Calculated properties

We ran HSE06 on Mg2GaPN4 (Pmn21) (+1.6% biaxial strain in the (001) plane, other dimensions held) and found that its calculated smallest direct gap is 3.793 eV.